Within v2-sregTM, the (101) surface of Ag9Cu (P4/m) (13.5 Å film) (remark: doubtful: the k-mesh, or the interpolation on it, may be too coarse) is found to have an electronic density of states near the Fermi level (within about 0.2 eV) of 0.299 states/eV per atom.